According to r²SCAN, V2CrCo (space group P4/mmm) has an interband ε2 at 3 eV of 33 and an interband ε2 at 5 eV of 9.0.
According to r²SCAN, cubic Pd2AgSb (space group Fm-3m) has an interband ε2 at 0.5 eV of 68, an interband ε2 at 0.75 eV of 30, an interband ε2 at 1 eV of 17, an interband ε2 at 1.25 eV of 11, an interband ε2 at 1.5 eV of 7.5 and an interband ε2 at 2 eV of 6.5.
According to r²SCAN, V5Co (space group Cmmm) has an interband ε2 at 3 eV of 25 and an interband ε2 at 5 eV of 9.2.
At the r²SCAN level, ScZrN (space group P3m1) shows an interband ε2 at 3 eV of 8.4 and an interband ε2 at 5 eV of 8.0.
At the r²SCAN level, tetragonal Ca2LaAu2 (space group P4/mbm) shows an interband ε2 at 3 eV of 5.2 and an interband ε2 at 5 eV of 6.1.
According to r²SCAN, MgScZrS4 (space group Imma) has an interband ε2 at 3 eV of 2.5 and an interband ε2 at 5 eV of 4.6.
At the r²SCAN level, tetragonal YCuGa6 (space group P4/mmm) shows an interband ε2 at 0.5 eV of 128, an interband ε2 at 0.75 eV of 83, an interband ε2 at 1 eV of 47, an interband ε2 at 1.25 eV of 37, an interband ε2 at 1.5 eV of 29 and an interband ε2 at 2 eV of 27.
According to r²SCAN, hexagonal LaIrGe (space group P63/mmc) has an interband ε2 at 0.5 eV of 60, an interband ε2 at 0.75 eV of 49, an interband ε2 at 1 eV of 37, an interband ε2 at 1.25 eV of 19, an interband ε2 at 1.5 eV of 13 and an interband ε2 at 2 eV of 13.
According to r²SCAN, monoclinic Sc3RuGa3 (space group C2/m) has an interband ε2 at 3 eV of 13 and an interband ε2 at 5 eV of 9.5.
According to r²SCAN, tetragonal La2Rh4ZnGe3 (space group P-4m2) has an interband ε2 at 0.5 eV of 67, an interband ε2 at 0.75 eV of 44, an interband ε2 at 1 eV of 37, an interband ε2 at 1.25 eV of 25, an interband ε2 at 1.5 eV of 22 and an interband ε2 at 2 eV of 17.
According to r²SCAN, rhombohedral Ca2Mg2Zn (space group R-3m) has an interband ε2 at 0.5 eV of 60, an interband ε2 at 0.75 eV of 50, an interband ε2 at 1 eV of 52, an interband ε2 at 1.25 eV of 29, an interband ε2 at 1.5 eV of 14 and an interband ε2 at 2 eV of 9.0.
According to r²SCAN, NiAs-type niobium monosulfide (space group P63/mmc) has an interband ε2 at 0.5 eV of 63, an interband ε2 at 0.75 eV of 43, an interband ε2 at 1 eV of 38, an interband ε2 at 1.25 eV of 21, an interband ε2 at 1.5 eV of 21 and an interband ε2 at 2 eV of 19.
At the r²SCAN level, tetragonal CaPb (space group P4/mmm) shows an interband ε2 at 0.5 eV of 23, an interband ε2 at 0.75 eV of 19, an interband ε2 at 1 eV of 17, an interband ε2 at 1.25 eV of 11, an interband ε2 at 1.5 eV of 8.9 and an interband ε2 at 2 eV of 6.5.
According to r²SCAN, orthorhombic Pd2CuGe (space group Cmcm) has an interband ε2 at 0.5 eV of 71, an interband ε2 at 0.75 eV of 28, an interband ε2 at 1 eV of 24, an interband ε2 at 1.25 eV of 23, an interband ε2 at 1.5 eV of 16 and an interband ε2 at 2 eV of 16.
At the r²SCAN level, NdCuIn (space group P-62m) shows an interband ε2 at 0.5 eV of 50, an interband ε2 at 0.75 eV of 34, an interband ε2 at 1 eV of 33, an interband ε2 at 1.25 eV of 31, an interband ε2 at 1.5 eV of 25 and an interband ε2 at 2 eV of 20.
According to r²SCAN, ScRuRhSb (space group F-43m) has an interband ε2 at 0.5 eV of 9.8, an interband ε2 at 0.75 eV of 9.0, an interband ε2 at 1 eV of 10, an interband ε2 at 1.25 eV of 8.8, an interband ε2 at 1.5 eV of 13 and an interband ε2 at 2 eV of 20.
At the r²SCAN level, Sc6PdAg5 (space group Cmmm) shows an interband ε2 at 3 eV of 7.8 and an interband ε2 at 5 eV of 6.9.
At the r²SCAN level, quaternary Heusler CrFeCoGa (space group F-43m) shows an interband ε2 at 0.5 eV of 9.3, an interband ε2 at 0.75 eV of 33, an interband ε2 at 1 eV of 52, an interband ε2 at 1.25 eV of 35, an interband ε2 at 1.5 eV of 33 and an interband ε2 at 2 eV of 33.
According to r²SCAN, trigonal LaRhPtIn (space group P-3m1) has an interband ε2 at 0.5 eV of 73, an interband ε2 at 0.75 eV of 59, an interband ε2 at 1 eV of 39, an interband ε2 at 1.25 eV of 27, an interband ε2 at 1.5 eV of 19 and an interband ε2 at 2 eV of 15.
At the r²SCAN level, orthorhombic YSc4S6 (space group Cmcm) shows an interband ε2 at 3 eV of 1.3 and an interband ε2 at 5 eV of 7.8.
According to r²SCAN, rhombohedral Rh4GaGe3 (space group R3) has an interband ε2 at 0.5 eV of 29, an interband ε2 at 0.75 eV of 29, an interband ε2 at 1 eV of 16, an interband ε2 at 1.25 eV of 12, an interband ε2 at 1.5 eV of 12 and an interband ε2 at 2 eV of 20.
According to r²SCAN, orthorhombic Ru5AuAl6 (space group Immm) has an interband ε2 at 0.5 eV of 101, an interband ε2 at 0.75 eV of 32, an interband ε2 at 1 eV of 16, an interband ε2 at 1.25 eV of 9.9, an interband ε2 at 1.5 eV of 8.2 and an interband ε2 at 2 eV of 9.1.
At the r²SCAN level, tetragonal LaAu5Zn (space group I-4m2) shows an interband ε2 at 3 eV of 9.3 and an interband ε2 at 5 eV of 6.5.
At the r²SCAN level, La5NiAu2 (space group Pbam) shows an interband ε2 at 3 eV of 9.5 and an interband ε2 at 5 eV of 6.5.
According to r2SCAN+rVV10, tetragonal La4GeAs2 (space group I-42d) has an interband ε2 at 3 eV of 13 and an interband ε2 at 5 eV of 8.4.
According to r²SCAN, tetragonal Cu3Ag (space group P4/nmm) has an interband ε2 at 0.5 eV of 17, an interband ε2 at 0.75 eV of 12, an interband ε2 at 1 eV of 5.1, an interband ε2 at 1.25 eV of 2.3, an interband ε2 at 1.5 eV of 1.7 and an interband ε2 at 2 eV of 6.1.
At the r2SCAN+rVV10 level, tetragonal BaAg2SbAs (space group P4/nmm) shows an interband ε2 at 3 eV of 12 and an interband ε2 at 5 eV of 6.7.
At the r²SCAN level, tetragonal Sc2CoPtC (space group P4/mmm) shows an interband ε2 at 3 eV of 10 and an interband ε2 at 5 eV of 8.7.
At the r²SCAN level, tetragonal Nb5Rh4Ir (space group P4/mmm) shows an interband ε2 at 3 eV of 21 and an interband ε2 at 5 eV of 15.
At the r²SCAN level, trigonal TbAl2Si2 (space group P-3m1) shows an interband ε2 at 3 eV of 18 and an interband ε2 at 5 eV of 12.
At the r2SCAN+rVV10 level, monoclinic Sr2AgSb2 (space group C2/m) shows an interband ε2 at 0.5 eV of 0.42, an interband ε2 at 0.75 eV of 0.80, an interband ε2 at 1 eV of 2.1, an interband ε2 at 1.25 eV of 6.5, an interband ε2 at 1.5 eV of 6.5 and an interband ε2 at 2 eV of 15.
At the r²SCAN level, orthorhombic La2Ni2Zn (space group Cmmm) shows an interband ε2 at 0.5 eV of 81, an interband ε2 at 0.75 eV of 49, an interband ε2 at 1 eV of 38, an interband ε2 at 1.25 eV of 32, an interband ε2 at 1.5 eV of 26 and an interband ε2 at 2 eV of 21.